Task: estimate the ωB97M-V//r²SCAN+rVV10 result for the reaction Sn* + 4 F* + 2 NH3(g) → Sn vacancy + SnF4(NH3)2(g) at a top Sn atom (originally bonded to 5 O and 1 F) on fluorinated (110) surface of rutile SnO₂ bearing 9.3 F atoms per nm² (1.29 nm² supercell) (remark: not checked against measurements; sensitive to the slab's thickness).
Answer: overall reaction energy per removed atom 3.58 eV

Task: estimate the ωB97M-V//r²SCAN+rVV10 result for the reaction Zr* + 4 F* + 4 H2O(g) → Zr vacancy + Zr(OH)4(g) + 4 HF(g) at a top Zr atom (originally bonded to 6 F) on β-phase ZrF₄(100) (1.54 nm² supercell) (remark: r2SCAN+rVV10 missed its lab check on which materials etch).
Answer: overall reaction energy per removed atom 5.72 eV

Task: estimate the ωB97M-V//r²SCAN+rVV10 result for the reaction Sc* + 3 F* + 2 H(Me2amd)(g) → Sc vacancy + ScF(Me2amd)2(g) + 2 HF(g) (Me2amd = N,N'-dimethylacetamidinate) at a top Sc atom (originally bonded to 6 F) on ScF3(100) at its sixfold site (1.62 nm² cell) (remark: r2SCAN+rVV10 missed its lab check on which materials etch; includes a rearrangement of the surface; the vacancy's form may be peculiar to r2SCAN+rVV10).
Answer: overall reaction energy per removed atom 4.95 eV

Q: What does rev-vdW-DF2//r²SCAN+rVV10 give for the reaction Zr* + 4 F* + 4 Hhfac(g) → Zr vacancy + Zr(hfac)4(g) + 4 HF(g) at a top Zr atom (originally bonded to 6 F; already out on the surface, 6.4 Å from its lattice site) on fluorine-terminated m-ZrO₂(1̄11) with a F surface density of 18.0 nm⁻² (with surface reconstruction, 1.33 nm² surface cell) (remark: r2SCAN+rVV10 missed its lab check on which materials etch; the last uptake includes an O atom's return to its site; the surface has many rebuilt forms, and lower ones may exist; the surface is metastable, as it has a lower form)?
A: The overall reaction energy per removed atom is 1.81 eV.

Q: What does rev-vdW-DF2//r²SCAN+rVV10 give for the reaction Ni* + 2 Cl* + 2 C2H6(g) → Ni(C2H5)2(g) + 2 HCl(g) at the added Ni atom (originally bonded to 4 Cl) on NiCl₂(101̄4) surface with one added formula unit of NiCl₂ (1.44 nm² supercell) (remark: r2SCAN+rVV10 missed its lab check on which materials etch)?
A: The overall reaction energy per removed atom is 3.43 eV.

Task: estimate the r²SCAN+rVV10 result for the etch reaction LaCl3(s) + 3 HI(g) → LaI3(g) + 3 HCl(g) of solid LaCl₃ (space group P63/m).
Answer: overall reaction energy per removed atom 3.56 eV

Task: estimate the r²SCAN+rVV10 result for the reaction Al* + 3 F* + SiCl4(g) → Al vacancy + AlF2Cl(g) + SiFCl3(g) at a top Al atom (originally bonded to 3 F and 3 O) on fluorinated α-Al2O3(0001), with 10.2 F per nm² (in a rebuilt form of the surface, 1.37 nm² cell) (remark: this method missed its lab check on which materials etch; the surface has many rebuilt forms, and lower ones may exist).
Answer: overall reaction energy per removed atom 4.47 eV

Task: estimate the rev-vdW-DF2//r²SCAN+rVV10 result for the etch reaction PdCl2(s) + 2 CH3OH(g) → Pd(OCH3)2(g) + 2 HCl(g) of solid PdCl₂ (space group Pnnm) (remark: only r2SCAN+rVV10 has a lab check's verdict).
Answer: overall reaction energy per removed atom 3.80 eV

Q: What does r²SCAN+rVV10 give for the reaction Al* + 3 F* + Htfac(g) → Al vacancy + AlF2(tfac)(g) + HF(g) (tfac = trifluoroacetylacetonate) at a top Al atom (originally bonded to 6 F) on 6-coordinate surface site on α-AlF₃(011̄2) (1.92 nm² supercell) (remark: this method missed its lab check on which materials etch)?
A: The overall reaction energy per removed atom is 4.72 eV.

Task: estimate the RPBE//r²SCAN+rVV10 result for the etch reaction ZnF2(s) + 2 H2O(g) → Zn(OH)2(g) + 2 HF(g) of solid ZnF₂ (space group P42/mnm) (remark: only r2SCAN+rVV10 has a lab check's verdict).
Answer: overall reaction energy per removed atom 1.90 eV

Q: What does ωB97M-V//r²SCAN+rVV10 give for the reaction Zr* + 4 F* + SiH4(g) → ZrHF3(g) + SiH3F(g) at the added Zr atom (originally bonded to 6 F) on β-ZrF₄(100) with one ZrF₄ adunit (1.54 nm² supercell) (remark: r2SCAN+rVV10 missed its lab check on which materials etch)?
A: The overall reaction energy per removed atom is 3.05 eV.

Task: estimate the HSE06-D3(BJ)//r²SCAN+rVV10 result for the reaction Cd* + 2 F* + CH3OH(g) → Cd vacancy + CdF(OCH3)(g) + HF(g) at a top Cd atom (originally bonded to 7 F) on (111) CdF₂ (1.50 nm² supercell) (remark: r2SCAN+rVV10 missed its lab check on which materials etch).
Answer: overall reaction energy per removed atom 4.60 eV

Task: estimate the ωB97M-V//r²SCAN+rVV10 result for the etch reaction SnF4(s) + 2 H(Me2amd)(g) → SnF2(Me2amd)2(g) + 2 HF(g) (Me2amd = N,N'-dimethylacetamidinate) of solid SnF₄ (space group I4/mmm) (remark: only r2SCAN+rVV10 has a lab check's verdict).
Answer: overall reaction energy per removed atom 1.22 eV

Q: What does rev-vdW-DF2//r²SCAN+rVV10 give for the reaction Y* + 3 F* + 3 Sn(acac)2(g) → Y(acac)3(g) + 3 SnF(acac)(g) at the added Y atom (originally bonded to 6 F) on YF₃(010) surface with one added formula unit of YF₃ (1.66 nm² supercell) (remark: r2SCAN+rVV10 missed its lab check on which materials etch)?
A: The overall reaction energy per removed atom is 1.09 eV.

Task: estimate the ωB97M-V//r²SCAN+rVV10 result for the reaction Ni* + 2 F* + Si(CH3)3(OCH3)(g) → Ni vacancy + NiF(OCH3)(g) + SiF(CH3)3(g) at a top Ni atom (originally bonded to 5 F) on (110) NiF₂ (1.20 nm² supercell) (remark: r2SCAN+rVV10 missed its lab check on which materials etch).
Answer: overall reaction energy per removed atom 5.29 eV

Q: What does rev-vdW-DF2//r²SCAN+rVV10 give for the etch reaction CuCl(s) + N2H4(g) → CuCl(N2H4)(g) of solid CuCl (space group F-43m) (remark: only r2SCAN+rVV10 has a lab check's verdict)?
A: The overall reaction energy per removed atom is 0.34 eV.

Task: estimate the rev-vdW-DF2//r²SCAN+rVV10 result for the reaction Ni* + 2 HCl(g) + N2H4(g) → NiCl2(N2H4)(g) + H2(g) at the added Ni atom (originally bonded to 3 Ni) on Ni(111) with an adatom (1.30 nm² cell) (remark: not checked against measurements).
Answer: overall reaction energy per removed atom -0.87 eV

Q: What does ωB97M-V//r²SCAN+rVV10 give for the etch reaction CaO(s) + 2 Htfac(g) → Ca(tfac)2(g) + H2O(g) (tfac = trifluoroacetylacetonate) of solid CaO (space group Fm-3m) (remark: only r2SCAN+rVV10 has a lab check's verdict)?
A: The overall reaction energy per removed atom is -0.06 eV.

Q: What does r²SCAN+rVV10 give for the etch reaction BaF2(s) + 2 HNMe2(g) → Ba(NMe2)2(g) + 2 HF(g) of solid BaF₂ (space group Fm-3m)?
A: The overall reaction energy per removed atom is 7.45 eV.

Q: What does rev-vdW-DF2//r²SCAN+rVV10 give for the reaction Ga* + 3 F* + 3 HCOOH(g) → Ga vacancy + Ga(HCOO)3(g) + 3 HF(g) at a top Ga atom (originally bonded to 6 F) on sixfold-coordinated site on GaF₃(011̄2) (2.01 nm² supercell) (remark: r2SCAN+rVV10 missed its lab check on which materials etch)?
A: The overall reaction energy per removed atom is 3.10 eV.

Q: What does HSE06-D3(BJ)//r²SCAN+rVV10 give for the reaction Y* + 3 F* + pyridine(g) → Y vacancy + YF3(py)(g) (py = pyridine) at a top Y atom (originally bonded to 3 O and 3 F) on surface-fluorinated bixbyite Y₂O₃(111) (F coverage: 3.1 atoms/nm²) (1.94 nm² supercell) (remark: not checked against measurements)?
A: The overall reaction energy per removed atom is 7.08 eV.

Task: estimate the HSE06-D3(BJ)//r²SCAN+rVV10 result for the etch reaction ZnCl2(s) + 2 H(Me2amd)(g) → Zn(Me2amd)2(g) + 2 HCl(g) (Me2amd = N,N'-dimethylacetamidinate) of bulk ZnCl2 (space group Pna21) (remark: only r2SCAN+rVV10 has a lab check's verdict).
Answer: overall reaction energy per removed atom 2.93 eV

Q: What does ωB97M-V//r²SCAN+rVV10 give for the reaction In* + 3 F* + Htfac(g) → In vacancy + InF2(tfac)(g) + HF(g) (tfac = trifluoroacetylacetonate) at a top In atom (originally bonded to 6 F) on (011̄2) InF₃ (1.17 nm² supercell) (remark: r2SCAN+rVV10 missed its lab check on which materials etch)?
A: The overall reaction energy per removed atom is 4.00 eV.

Q: What does r²SCAN+rVV10 give for the reaction Mn* + 2 Cl* + H2(g) → Mn vacancy + MnHCl(g) + HCl(g) at a top Mn atom (originally bonded to 5 Cl) on (101̄4) MnCl₂ (1.58 nm² supercell) (remark: this method missed its lab check on which materials etch)?
A: The overall reaction energy per removed atom is 4.56 eV.